* orthorhombic InTi (Pmma), (001) surface plane, 10.2 Å film: mTASK workfunction 4.44 eV